Simulation summary

monoclinic hafnium oxide, In_Hf–Si_Hf / DFT (r2SCAN) / binding energy (positive if they attract) (In_Hf(-1) + Si_Hf(+1) → In_Hf–Si_Hf(0)) 0.71 eV / binding energy (positive if they attract) (In_Hf(-1) + Si_Hf(0) → In_Hf–Si_Hf(-1)) 0.34 eV